{"formula": "wurtzite AsIn", "sg": "P6_3mc", "case": "+2% biaxial strain parallel to (0001)", "xc": "SevenNet-0 (machine-learned potential)", "lowest optical phonon frequency at Γ (imaginary shown as negative) [cm^-1]": 46.52}